Task: estimate the RPBE//rev-vdW-DF2 result for dissociation of adsorbed SiH4 into SiH3* and H* on the Ni/Si-terminated (111) surface of NiSi at an EtCp precoverage of 1.9 nm⁻² (1.54 nm² cell) (remark: the saddle has no imaginary mode on a rigid slab; the clean surface's cell may differ in width; the clean surface's value is doubtful; it binds differently on the clean surface).
Answer: transition-state energy relative to that on the clean surface, both referenced to the gas phase 0.12 eV